Q: What does DFT-HSE06 give for Y2ReC2 (Pnma) (r2SCAN structure, axes b < a < c)?
A: The G/A (ballistic) across (111) is 0.298 ×10¹⁵ S/m².

Task: estimate the r²SCAN+rVV10 result for wurtzite AlN alloyed with La at 25% of cation sites, where La-containing and La-free basal cation planes alternate (unstrained single-domain Al36La12N48 supercell) (remark: this method missed its lab check).
Answer: piezo coefficient d33 4.0 pm/V, piezo coefficient d31 -2.2 pm/V, piezo coefficient d15 -23.4 pm/V and substrate-clamped piezoelectric response d33,f along c 2.47 pm/V

Q: What does DFT (LDA) give for monoclinic ZrO2, space group P21/c, with Ti substituted on 37.5% of the cation sublattice (fully relaxed Zr20Ti12O64 supercell, one special quasi-random structure)?
A: The ⟨ε^S⟩, static relative permittivity is 24.5, the lowest principal clamped static permittivity ε^S is 18.3, the intermediate principal value of the clamped static dielectric tensor is 25.4 and the largest principal static dielectric constant at fixed strain is 29.7.

Q: What does DFT-r2SCAN give for a neutral Cu vacancy in CuAl2 (I4/mcm) (removed Cu referred to the pure element) (remark: not checked against measurements)?
A: The E_f is 1.16 eV.

Q: What does HSE06 ΔSCF on r²SCAN geometries give for an O atom (neighbours Ga at 1.86 Å (which has 5 O), Zn at 1.94 Å (4 O), In at 2.13 Å (5 O); 2.62 Å from the defect) at an O vacancy (charge 0; the missing O was bonded to 2 Ga and 1 Zn; nearest metals Zn at 1.6 Å, Ga at 1.8 Å, Ga at 1.8 Å, Zn at 3.2 Å and In at 3.4 Å) in amorphous InGaZnO4 quenched at 270 K/ps (remark: not checked against measurements; a learned potential made the glass)?
A: The ΔBE(O 1s) relative to the O mean in the defect-free film is 0.07 eV.

Q: What does HSE06 ΔSCF on r²SCAN+rVV10 geometries give for a surface O atom (bonded to 2 Al, and to B of the adsorbate; accepting an H bond from O; 0.1 Å above the adsorbate-free surface's top heavy atom) beside the adsorbed product of the step O-H* + B2H6 → O-B2H5* + H2 on hydroxyl-covered (0001) face of alpha-Al2O3 bearing 15.3 bridged OH groups per square nanometre (0.73 nm⁻² coverage) (remark: its lab check passed, but had no case like this; the product may have lower forms)?
A: The O 1s binding energy (referenced to the vacuum level of the adsorbate-free surface, calibrated to one measured line) is 535.50 eV and the O 1s CLS relative to the substrate component is 1.34 eV.

Q: What does r²SCAN+rVV10 give for polar orthorhombic (Pca21) Hf0.5Zr0.5O2 with Al on 6.25% of the cation sites, Si on 3.12% of the cation sites and compensating vacancies on 1.56% of the O sites (stress-free, one quasi-random Zr15Hf14Al2SiO63 cell) (remark: not checked against measurements; the polar phase is strongly distorted; uncertain, as one strain is very soft)?
A: The BH is 197 GPa and the shear modulus G (VRH) is 77 GPa.

Q: What does r²SCAN+rVV10 give for the reaction GeCl2(g) → GeCl2* (addition to dangling bonds; the Ge atom bridges the two sites) at two neighbouring rebonded atoms at a step's foot (bare Si and bare Si) on otherwise H-covered Si(001)-2×1 with rebonded SB steps (4.73 nm² cell) (remark: this method missed its lab check on barriers; no saddle was found; other bonds change too)?
A: The activation barrier from the adsorbed state is 0.37 eV.

Q: What does transition-state theory with Eckart tunneling on PBE0-D3(BJ)//ωB97X-D3(BJ) give for the gas-phase reaction MoO2Br2 + SiH3OH → MoO2(OSiH3)Br + HBr (second reactant: a molecular model of a lone silanol, in its smallest model; surface modeled: silica) (remark: not checked against measurements)?
A: The log10 of the high-pressure-limit rate constant (cm³ molecule⁻¹ s⁻¹) at 100 °C is -19.5, the log10 of the high-pressure-limit rate constant (cm³ molecule⁻¹ s⁻¹) at 200 °C is -18.5, the log10 of the high-pressure-limit rate constant (cm³ molecule⁻¹ s⁻¹) at 300 °C is -17.8 and the log10 of the high-pressure-limit rate constant (cm³ molecule⁻¹ s⁻¹) at 400 °C is -17.3.

Task: estimate the HSE06 on r²SCAN geometries result for S on As's site at the antiphase boundary on (110) in AlAs (F-43m) (after sliding sideways from the ideal structure, charge +1) (remark: not checked against measurements; the reference site may not be converged).
Answer: segregation energy at the site closest to the fault plane (negative = bound) 0.569 eV and E_seg at the most stable site near the fault, negative for binding -0.113 eV

Q: What does DFT (LDA) give for Mg and Ta co-doped wurtzite GaN (4.17% and 2.08% of cation sites, respectively) (σ = 0, monodomain, single SQS configuration, Ga45Mg2TaN48) (remark: not checked against measurements)?
A: The elastic tensor component C11 is 350 GPa, the elastic tensor component C12 is 137 GPa, the elastic tensor component C13 is 103 GPa, the elastic tensor component C33 is 381 GPa and the elastic tensor component C44 is 91 GPa.

Task: estimate the DFT-r2SCAN result for Pt on the Hf site in HfZrO4 (Pc, monoclinic) (net magnetization 1 μB (q = -5), 0 μB (q = -6)) (remark: it has rearranged away from the named sites; one charge is never the lowest (negative U); an unsure charge correction; such values missed their lab check).
Answer: E_rel (q = -5, from the q = -6 geometry) 0.99 eV, SHR in charge state -5, from the geometry of charge state -6 34, effective vibrational energy ħΩ of the charge -5 state along the -5/-6 configuration coordinate 23 meV, E_rel (q = -6, from the q = -5 geometry) 1.03 eV, SHR in charge state -6, from the geometry of charge state -5 36 and effective vibrational energy ħΩ of the charge -6 state along the -5/-6 configuration coordinate 23 meV

Q: What does RPBE on r²SCAN geometries give for Cu at an Ta site in a-TaB2 (site-averaged) (remark: not checked against measurements; a learned potential made the glass)?
A: The E_f of the substitutional defect relative to bulk Cu and bulk Ta is 1.96 eV.

Q: What does scalar-relativistic r²SCAN give for an isolated pair of neutral F and Pb atoms (lowest electronic state found, positive if the Pb end is positive)?
A: The electric dipole moment at an internuclear distance of 0.25 Å is -0.69 D, the electric dipole moment at an internuclear distance of 0.3 Å is -0.08 D, the electric dipole moment at an internuclear distance of 0.35 Å is 0.24 D, the electric dipole moment at an internuclear distance of 0.4 Å is -0.06 D, the electric dipole moment at an internuclear distance of 0.45 Å is 0.65 D and the electric dipole moment at an internuclear distance of 0.5 Å is 1.62 D.

Q: What does PBEsol + transition-state theory with r²SCAN vibrations give for AuAl (P2_1/m, monoclinic) (off-stoichiometric, +0.2 at.% Al, cell angle beta = 92 deg) (remark: the same calculation in r2SCAN missed its lab check on diffusion in compounds; a lower path may exist)?
A: The Arrhenius activation energy at 300 °C of the net-transport (not tracer) diffusivity of Au (across (001)) is 1.74 eV, the log10 of the net-transport (not tracer) diffusivity of Au in cm²/s at 100 °C (across (001)) is -25.9, the log10 of the net-transport (not tracer) diffusivity of Au in cm²/s at 300 °C (across (001)) is -17.7 and the log10 of the net-transport (not tracer) diffusivity of Au in cm²/s at 400 °C (across (001)) is -15.5.

Task: estimate the r²SCAN on r²SCAN+rVV10 geometries result for a vacancy of O at the 180° domain wall on (100) in polar orthorhombic (Pca21) HfO2 (with the tetragonal pattern kept and the polar layers in register, charge 0, defect at (0.25, 0.75, 0.25) of the non-polar parent's cell, 3-fold O site, one defect per 51 Å² of wall) (remark: not checked against measurements).
Answer: defect energy offset between the two domains, magnitude 0.001 eV

Q: What does BEEF-vdW on rescaled rev-vdW-DF2 geometries give for the Sc_Al defect 4.2 Å beneath the Al/Ni-terminated (110) surface of NiAl (remark: the same calculation in rev-vdW-DF2 missed its lab check on pure metals)?
A: The E_f(Sc_Al) with respect to solid Sc and Al is 0.52 eV.

Task: estimate the rev-vdW-DF2 result for the reaction Ti(cyclo[CCHCHCHCHCH])(C6H6)* → Ti(C6H6)* + cyclo[CCHCHCHCHCH]* on Al-terminated γ-TiAl(110) (remark: this method puts whole depositions too far uphill).
Answer: surface reaction energy ΔE, each adsorbate in its own cell -0.19 eV

Q: What does DFT-r2SCAN give for MoSi2 (I4/mmm, tetragonal) (C11b, (110)[1-11] shear at constant hydrostatic stress σh = 2 GPa (tensile), other σij relaxed, stress and strain referenced to the state under σh alone)?
A: The strain enthalpy ΔH at shear strain γ = 21% is 305.3 meV/atom, the strain enthalpy ΔH at shear strain γ = 24.5% is 393.1 meV/atom, the strain enthalpy ΔH at shear strain γ = 28% is 481.6 meV/atom and the strain enthalpy ΔH at shear strain γ = 31.5% is 565.3 meV/atom.

Q: What does DFT-HSE06 give for Zr on the Bi site in BiSbTe3 (P2/m, monoclinic) (chemically ordered alloy) (remark: a further charge may be stable; this method missed its lab check)?
A: The most positive stable charge state is 1 e and the minimum stable charge state is 0.00 e.

Q: What does PBEsol ΔSCF on r²SCAN+rVV10 geometries give for a C atom (bonded to 2 H, O and C) of intact adsorbed EtOH on bare InP(110) (coverage 0.68 per nm²) (remark: not checked against measurements)?
A: The core-level C 1s binding-energy shift (relative to C bonded to 2 H, O and C in gaseous EtOH) is -0.65 eV.

Task: estimate the DFT-PBEsol result for cubic Laves phase LaNi2 (at the r2SCAN equilibrium geometry).
Answer: ⟨vF⟩ 4.10 ×10⁵ m/s

Q: What does HSE06 on r²SCAN geometries give for an O atom (bonded to 4 In; 3.52 Å from the defect) at interstitial H (charge +1; as a hydroxyl; nearest metals In at 2.5 Å, In at 2.6 Å, In at 2.9 Å, In at 3.1 Å and In at 3.3 Å) in amorphous-phase In2O3 (remark: such values missed their lab check; a learned potential made the glass; the structure isn't a minimum in HSE06)?
A: The ¹⁷O NMR quadrupolar coupling parameter C_Q is 4.27 MHz.

Task: estimate the optB88-vdW//r²SCAN+rVV10 result for an inhibitor layer of butylphosphonic acid (bound by BuPO3H2 → PC4H10O3* + ½ H2) on bare Mo(110) slab (1.54 nm² supercell) (remark: r2SCAN+rVV10 missed its lab check on layers' densities and losses; its electronic state is in doubt).
Answer: reaction energy per newly adsorbed molecule as the surface density rises from 5.2 to 5.9 molecules/nm² -0.95 eV and reaction energy per newly adsorbed molecule as the surface density rises from 5.9 to 6.5 molecules/nm² 3.38 eV

Q: What does r²SCAN-D4/SMD//B3LYP-D4 give for water attack facilitated by HF(aq) on the SiN_x model cluster Si(NH2)2F-NHSiH3 with rupture of the Si–N bond (with 3 extra explicit water molecules and 1 M etchant, via an associative route other than the lowest route identified) (remark: this method missed its lab check; ωB97M-V's Si-N barriers are far below those from measured etch rates)?
A: The ΔG‡ at 25 °C (maximum rise in G from the reactants or any prior minimum) is 36.5 kJ/mol.

Task: estimate the r²SCAN-D4//PBE0-D3(BJ) result for the gas-phase reaction WEt6 + NH3 → WEt5(NH2) + C2H6 (remark: not checked against measurements; the barrier from the reactants' complex may be much higher).
Answer: single-step enthalpy of the transition state relative to separated reactants at 298 K 59.0 kJ/mol

Task: estimate the ωB97X-D3(BJ) result for gaseous Ir(NMe2)3⁺ (doublet, cation of: tris(dimethylamido)iridium).
Answer: zero-point energy 6.761 eV

Task: estimate the BEEF-vdW on rescaled rev-vdW-DF2 geometries result for Mg in place of one Rh atom 2.3 Å below the Al/Rh-terminated RhAl(110) surface (remark: the same calculation in rev-vdW-DF2 missed its lab check on pure metals).
Answer: E_f(Mg_Rh) with respect to solid Mg and Rh 2.04 eV and segregation energy E_seg with respect to the same type of site at a depth of 4.3 Å (negative if this site is favoured) -0.69 eV

Task: estimate the scalar-relativistic r²SCAN result for a single gas-phase pair of neutral Mg and Sc atoms (lowest-lying electronic state obtained).
Answer: highest occupied one-electron energy level at an internuclear separation of 0.45 Å -4.23 eV, highest occupied one-electron energy level at an internuclear separation of 0.5 Å -5.11 eV, highest occupied one-electron energy level at an internuclear separation of 0.6 Å -4.71 eV, highest occupied one-electron energy level at an internuclear separation of 0.7 Å -4.30 eV, highest occupied one-electron energy level at an internuclear separation of 0.8 Å -3.36 eV and highest occupied one-electron energy level at an internuclear separation of 0.9 Å -3.38 eV

Q: What does BEEF-vdW on rescaled rev-vdW-DF2 geometries give for N substituting for one Si atom at a depth of 3.0 Å in Si-terminated NiSi2(111) (N moves off-site on relaxation) (remark: the same calculation in rev-vdW-DF2 missed its lab check on pure metals)?
A: The E_subst for N replacing Si, with μ(N) = E(NH3, gas) − (3/2)E(H2, gas) and μ(Si) = E(solid Si) per atom is 2.91 eV and the segregation energy E_seg with respect to the same type of site at a depth of 4.6 Å (negative if this site is favoured) is -0.06 eV.

Q: What does r²SCAN-D4/SMD//B3LYP-D4 give for acid hydrolysis of the Si–N bond in SiH(NH2)2-NHSiH3 (a cluster model of H-rich nitride or polysilazane) by H3O⁺ in aqueous solution (with 3 extra explicit water molecules and 1 M etchant, via an associative route) (remark: this method missed its lab check; in ωB97M-V/SMD it lies below a neighboring minimum, so is no barrier from that side)?
A: The Gibbs free energy of the second transition state (H transfer) relative to the separated reactants at 25 °C is -27.7 kJ/mol and the Gibbs energy ΔG of transition state 3 (involving 2 hydrogen transfers) at 25 °C referenced to the reactants at infinite separation is -24.5 kJ/mol.

Task: estimate the ωB97M(2)//PBE0-D3(BJ) result for the gas-phase reaction Fe(triaz)3 → Fe(triaz)2 + triaz (triaz: 1,3-diisopropyltriazenido) (remark: not checked against measurements; the functionals disagree widely; far from the other functionals; a ground state's spin is unsure).
Answer: reaction enthalpy for bond cleavage at 298 K 272.0 kJ/mol